Simulation summary

Q: What does DFT-r2SCAN give for the (0001) hexagonal Al$_{2}$FeSi surface (P6$_{3}$/mmc) (spin polarisation off)?
A: The work function is 3.22 eV.

Q: What does r2SCAN+rVV10 give for tetragonal Al$_{2}$La$_{8}$Ba$_{2}$As$_{2}$O$_{3}$ (I4/mmm)?
A: The energy of formation is -1.62 eV/atom.

Task: estimate the r2SCAN+rVV10 result for trigonal Al$_{4}$Mg$_{3}$As$_{6}$S$_{8}$Cl$_{2}$ (P-3m1).
Answer: shear modulus 20 GPa and Young's modulus 50 GPa

Q: What does DFT-PBEsol give for tetragonal Sc$_{2}$CF (I4$_{1}$/amd)?
A: The shear modulus is 91 GPa and the Young's modulus is 219 GPa.